Computed values

## Bi4 Sc5 Sn1 (space group I4/m), (001) surface, 8.9 Å thick
LDA results
remark: doubtful
work function φ: 4.66 eV

## La4CoCl5 (space group C2/m)
HSE06 results
calculated bandgap energy: 0.57 eV

## Au3 Ge4 La2 Mn1 (space group P-4m2)
r2SCAN results
average DOS within approximately ±0.4 eV of the Fermi level: 0.321 states/eV per atom
spin polarisation near the Fermi level: 2.42 %
largest single-site spin moment (m_max): 4.090 μB

## Ca5 Ge3 H1 (space group I4/mcm)
r2SCAN results
average DOS within approximately ±0.4 eV of the Fermi level: 0.471 states/eV per atom

## Cr2As (space group P4/nmm)
OFR2 results
remark: doubtful
average DOS within approximately ±0.2 eV of the Fermi level: 0.597 states/eV per atom
spin polarisation near the Fermi level: -44.59 %
largest single-site spin moment (m_max): 1.727 μB
experiment: ordered moment = 1.34 μB (Cu2Sb type, for Cr, M(II) site)

## ordered CuFeCoSn0.5Ge1.5 (space group Pmm2)
r2SCAN results
magnetic moment per atom: 0.41 μ_B/atom

## hafnium germanate (space group I41/a), Pt_Hf, 1/4 substitution
PBEsol results
calculated largest gap near EF: 1.863 eV
calculated electronic gap between occupied and empty levels: 1.863 eV

## La4 Sn3 Y1 (space group I4/mcm)
r²SCAN+SOC results
V/N: 31.7 A^3/atom